## SiC (P6̄m2, No. 187)
DFT-LDA results
G_VRH: 170.1 GPa
polycrystalline Young's modulus (Hill): 400.6 GPa
elastic stiffness constant C11: 499.8 GPa
elastic stiffness constant C12: 88.98 GPa
elastic stiffness constant C13: 31.72 GPa
measured: SiC (phase not stated): Young's modulus = 410 GPa (ceramic, sintered); SiC (α, P63mc): shear modulus = 179 GPa

## BiSbS₂ (P3m1, No. 156)
PBE+D3(BJ) results
a: 4.050 Å
unit cell dimension c: 21.69 Å
crystal density: 6.385 g/cm³
average distance from each atom to its closest neighbor: 2.784 Å
shortest S–X distance (X in the first shell): 2.714 Å
maximum distance from S to its first-shell neighbors: 2.982 Å

## orthorhombic ZnSb (Pbca)
HSE results
computed min. direct gap: 0.985 eV

## GeSi₂ (P3̄m1, No. 164)
PET-MAD-S 1.6 (machine-learned potential) results
bulk modulus B_0: 81 GPa

## Ba₂SrSn₃O₉ (P3̄m1, No. 164)
r²SCAN results
computed energy band gap: 1.1 eV

## hcp Rh
GGA-PBEsol results
average DOS within approximately ±0.2 eV of the Fermi level: 1.608 states/eV per atom

## Sc₅In₂N₇ (I4/mmm, No. 139), biaxial ε_∥ = -1%, (110) plane
r²SCAN results
computed min. direct gap: 0.619 eV

## KLaZr2O6 (P4/mmm), at 10 GPa
GGA-PBE results
remark: doubtful
hole effective mass m_h* harmonically averaged over directions: 1.341 m0

## Ta₂Nb₂AsBi₃ (C2, No. 5), biaxial ε_∥ = -2%, (001) plane
DFT-LDA results
remark: doubtful
energy relative to the unstrained structure: 18.36 meV atom⁻¹

## MgHf2O5 (Cmcm), +2.25% uniaxial strain along [001], other dimensions held
GGA-PBE results
remark: doubtful
hole effective mass m_h* harmonically averaged over directions: 1.112 m0

## ilmenite-type ZnSiO₃
GGA-PBEsol results
crystal density: 5.214 g/cm³
average distance from each atom to its closest neighbor: 1.817 Å
a: 4.761 Å
unit cell dimension c: 13.77 Å
minimum pair distance r_min around Zn sites: 1.973 Å
measured: density = 5.253 g/cm³ (ilmenite, X-ray density, powder X-ray diffraction), a = 4.746, c = 13.757 Å (ilmenite)

## LiAgCl₂ (P4/mmm, No. 123)
mBJ results
remark: doubtful
hole effective mass m_h* harmonically averaged over directions: 0.850 m0

## CoAs (Pnma), -3% biaxial strain in the (001) plane
PW91 results
net magnetization: 0.2 Bohr magnetons per atom

## HfZrN₂ (P6̄m2, No. 187), biaxial ε_∥ = -3.6%, (0001) plane
GGA-PBE results
remark: without LO-TO splitting
ω_max(Γ): 634 1/cm

## Ge₃Si (Pmn2₁, No. 31), -0.75% uniaxial deformation along [001]
GGA-PBEsol results
a: 3.968 Å
b lattice parameter: 6.535 Å
unit cell dimension c: 6.803 Å
crystal density: 4.631 g/cm³
average distance from each atom to its closest neighbor: 2.401 Å
shortest Ge–X distance (X in the first shell): 2.390 Å

## BiSc₃O₆ (R3, No. 146)
SevenNet-0+D3(BJ) (machine-learned potential) results
G_VRH: 59.72 GPa
polycrystalline Young's modulus (Hill): 157.5 GPa
elastic stiffness constant C11: 251.1 GPa
elastic stiffness constant C12: 131.3 GPa
elastic stiffness constant C13: 97.65 GPa
elastic stiffness constant C33: 178.3 GPa